Calculated properties

At the r2SCAN+rVV10 level, the band of the Al-C stretch of CH3 bonded to Al and Mo (mixed with the Mo-C stretch of CH3 bonded to Al and Mo; one mode per cell) at the reacting site after the step AlHMe2 → AlMe2* + H* on bare Mo(110) surface (in-plane cell area of 1.1 nm²) (remark: not checked against measurements; the product may have lower forms) shows an infrared intensity (per cell, field normal to the surface) of 3.5 km/mol.
At the RPBE on rescaled r2SCAN geometries level, P at a vacancy trap on the Si sublattice of Si₂Zr (space group Cmcm) (energetically most favorable Si site, P adjacent to 2 Si and 6 Zr, including the cost of creating the vacancy, relative to gas-phase P2 and elemental Si) (remark: not checked against measurements) shows a solution energy (without zero-point energy) of -0.64 eV and a solution energy (with zero-point energy from r2SCAN) of -0.61 eV.
At the HSE06 level, In on P's site in zinc-blende InP (space group F-43m) (net spin 2 μB at charge +2 and 3 μB at charge +1) (remark: the spin is unsure; such values missed their lab check) shows an emission width at 0 K (electron capture at charge +2) of 0.21 eV.
According to HSE06 ΔSCF on r2SCAN+rVV10 geometries, a Sb atom (in ClHSSb; bonded to Cl and S, and to O of the surface) of the adsorbed product of the step O-SbCl2* + H2S → O-SbCl(SH)* + HCl (earlier: SbCl3 binds at O-H and loses Cl as HCl) on α-cristobalite SiO2(101) with 4.9 single silanols per nm² (coverage 0.61 per nm²) (remark: its lab check passed, but had no case like this; its calibration, in a metal, may not carry over; the product may have lower forms; less sure, as electrons probably drifted into a level that the hole pulls down) has a core-level Sb 3d5/2 binding energy (from the vacuum level of the adsorbate-free surface, calibrated to one measured line) of 536.54 eV.
According to harmonic transition-state theory on RPBE//rev-vdW-DF2, bond cleavage in CH₃CH(CH₃)OH* to yield CH₃CH(CH₃)O* and H* on Rh(111) with an acetylacetonate adlayer of 1.9 ligands nm⁻² (1.57 nm² cell, acac: acetylacetonate) (remark: the barrier may be too high, as the path starts above the reactants' lowest state; may be too fast, as any rise to the separated fragments isn't counted; the reactant is unbound in this method, so this means little) has a log10 of the forward rate constant in s⁻¹ (200 °C) of 2.2, a log10 of the forward rate constant in s⁻¹ (300 °C) of 4.1 and a log10 of the forward rate constant in s⁻¹ (400 °C) of 5.4.
According to DD-RSH-CAM, Pt on Li's site in ferroelectric LiTaO3 (space group R3c) (remark: spin-orbit coupling matters here, and is left out; less sure for a partly filled d or f shell) has a transition level above valence band (+1/-1) of 4.33 eV and a transition level below conduction band (+1/-1) of 2.21 eV.
At the TASK level, an O vacancy with added H near the Si₄O₅N₂/Si(001) interface (1.5 Å into the a-Si₄O₅N₂ from interface 1) (remark: one site in one model; a metastable level in HSE06; the passivant doesn't stay bonded at the defect; its rebonding leaves an atom further out short of a bond; the same calculation in HSE06 missed its lab check) shows a transition level above valence band of Si (+1/0) of 0.90 eV and a transition level above valence band of Si (0/-1) of 0.00 eV.
According to r²SCAN, polar orthorhombic (Pca21) Hf0.5Zr0.5O2 with Y on 6.25% of the cation sites and P on 6.25% of the cation sites (stress-free, one quasi-random Hf14Zr14Y2P2O64 cell, single domain, axis 1 the long one and 3 along the polarization as counted from fluorite) (remark: not checked against measurements; functionals disagree widely) has a piezoelectric constant e33 of -0.71 C/m².
According to r2SCAN+rVV10, single Ga atom on S-deficient freestanding monolayer 1H-MoS₂, two neighbouring S atoms removed from the top surface (relaxed adsorption geometry, approach from above) has a shortest Ga-S distance of 2.91 Å.
At the r2SCAN+rVV10 level, a Mn adatom on bare TiC(100) (remark: this method missed its lab check on metal adatoms; functionals disagree on its spin) shows an adsorption energy from the free atom (negative if bound) of -1.994 eV.
At the r²SCAN level, Ge-doped BP (F-43m, 6.7×10²⁰ cm⁻³, 1.56% of P sites substituted) (periodically doped with neutral impurities, r2SCAN cell parameters from before doping, excluding SOC) (remark: not checked against measurements) shows a shift of the valence band edge on doping (aligned at the host's cores) of 0.132 eV, a spectral weight kept by the valence band edge of 90 %, a share of the valence band edge on Ge of 4.5 %, a shift of the conduction band edge on doping (aligned at the host's cores) of 0.038 eV, a spectral weight kept by the conduction band edge of 99 % and a share of the conduction band edge on Ge of 0.5 %.
According to LDA, Y- and Mo-codoped o-ZrO₂ (Pca2₁), Y at 6.25% and Mo at 3.12% of the cation sublattice (zero external stress, single Zr₂₉Y₂MoO₆₄ SQS cell, concerted ferroelectric switching by O migration across the cation layers via Pbcm) (remark: the same calculation in r2SCAN+rVV10 missed its lab check; real films switch at far lower fields) has an intrinsic coercive field from the path's steepest slope (forward) of 14.6 MV/cm and an intrinsic coercive field from the path's steepest slope (backward) of 14.6 MV/cm.
According to r2SCAN+rVV10, polar orthorhombic (Pca21) Hf0.5Zr0.5O2 with N on 3.12% of the anion sites and compensating vacancies on 1.56% of the O sites ((001) film at -2% biaxial strain, one quasi-random Hf16Zr16O61N2 cell) has a density of 8.438 g/cm³ and an effective polar phonon frequency of 330 cm-1.
According to PBEsol ΔSCF on r2SCAN+rVV10 geometries, a C atom (in C14H17Ru; bonded to H, 2 C and Ru; one of 4 alike) of reacted Ru(EtCp)2 (split into C14H17Ru (on Al and Ru) and H (on Ru)) on bare RuAl (110) substrate (at a coverage of 1.00/nm²) (remark: not checked against measurements; other products may be lower) has a core-level C 1s binding-energy shift (relative to C bonded to H, 2 C and Ru in gaseous Ru(EtCp)2, a weighted mean over 8 such atoms, after adding the adsorbate-free surface's work function) of -0.90 eV.
At the HSE06 level, Li on C's site in C (space group Fd-3m) (charge -1, spin 1, about Cs symmetry, nucleus: C with 4 C at 1.53 to 1.55 Å, 4.48 Å from the atom with the most spin, mean of 2 alike) shows a principal ¹³C hyperfine value (smallest in size) of 7.18 MHz, a principal ¹³C hyperfine value (middle in size) of 7.19 MHz, a principal ¹³C hyperfine value (largest in size) of 11.7 MHz and a core-polarization part of the isotropic ¹³C hyperfine coupling of -1.33 MHz.
According to RPBE on r2SCAN geometries, a single interstitial K atom in a-Ta₇₅Si₂₅ (relaxed from the largest voids, site-averaged) (remark: not checked against measurements; a learned potential made the glass) has a solution energy (against bulk K) of 6.38 eV.
At the ωB97M-V/SMD//B3LYP-D4 level, the third intermediate in the aqueous cleavage of the Si-O bond of Si(NH2)2(OH)-OSiH3 (a cluster model of silicon oxynitride) by HF with H3PO4 (3 further explicit waters, etchant at 1 mol/L, its parts already together, associative path; at this point: adduct) shows a Si-O Wiberg bond order (bond to the leaving group) of 0.55, an intrinsic atomic orbital charge on the central Si of 1.84 e, an intrinsic atomic orbital charge on the leaving O of -1.01 e and a Si-F Wiberg bond order (new bond) of 0.51.
At the r²SCAN level, the Be(Ga) defect in GaInO₄Zn (space group R3m) (ordered approximant, net defect charge +1 e) shows a distance from Be to O (the 5th nearest O) of 2.46 Å and a stretching force constant between Be and O (the 5th nearest O) of 0.6 eV/Å².
According to PBEsol on r2SCAN geometries, a single interstitial Ir atom in a-Si₂N₂O (Fermi level in the centre of the gap) (remark: not checked against measurements; a learned potential made the glass; no lower charge was tried; the guest binds to a flaw of the glass in some cells) has a most stable charge state of -1 e.
According to ωB97X-D3(BJ), the gas-phase protolysis Ti(N(CH3)2)2Cl2 + CH3OH → Ti(N(CH3)2)(CH3O)Cl2 + HN(CH3)2 has an activation entropy at 298 K and 1 bar (from separated reactants, singlet path) of -184.8 J/(mol K) and a zero-point contribution to the activation enthalpy (from separated reactants, singlet path) of -2.5 kJ/mol.
According to rev-vdW-DF2, the band of the skeletal bend at N bonded to two C and two Ir (mixed with the antisymmetric Ir-N stretch of N bonded to two C and two Ir; skeletal bend at Ir bonded to 9 Ir and N; the 2nd highest in wavenumber of 3 such; one mode per cell) at the reacting site before the step NMe2* + H* → HNMe2 (earlier: HNMe2 dissociates at a bond to H) on bare Ir(111) (1.0 nm² cell) (remark: not checked against measurements) has an infrared intensity (per cell, field normal to the surface) of 0.0 km/mol.
At the r2SCAN+rVV10 level, a freestanding rutile-type TiO₂ (P42/mnm) nanosheet with (110) faces and a thickness of 6 cation layers (2×1 cell, bare faces, 2 indium in place of titanium and 1 oxygen vacancy per 38 Å² cell, dopants in the first cation layer from the surface) (remark: not checked against measurements) shows a solution energy (taking up bixbyite In2O3 and giving off rutile TiO2) of 0.885 eV per In and a change on doping in the vacuum-level step (face near the dopants minus far face) of -0.47 eV.
At the rev-vdW-DF2//r2SCAN+rVV10 level, (H3Si)3N adsorbed on pristine GaAs(110) (molecularly adsorbed at 0.74 per nm²) (remark: the same calculation in r2SCAN+rVV10 missed its lab check) shows an adsorption energy (negative if bound) of -0.68 eV.
According to PBEsol on HSE06 geometries, the (Ge(Si) + C(Si)) complex in β-N₄Si₃ (space group P6₃/m) (q = -1, S = 1/2, approximately C1 symmetry) has a net spin on all the C atoms of 0.52 electrons, a net spin on all the Ge atoms of 0.05 electrons, a net spin on all the N atoms of 0.27 electrons and a net spin on all the Si atoms of 0.15 electrons.